| Compound | Space group | Functional | Bulk modulus [GPa] |
|---|---|---|---|
| MoRu2Co | P-6m2 | GGA-PBEsol | 287 |